DFT results

substitutional Ti (on Si sites) at the Σ9 (221)[11̄0] symmetric tilt grain boundary of cubic fluorite CoSi₂, 1.27 nm² per solute atom by DFT (PBEsol) (remark: not checked against measurements; the solute relaxes over 1 Å off that site) -> solute binding energy at the most stable site relative to a substitutional site in bulk CoSi₂, negative if bound -1.39 eV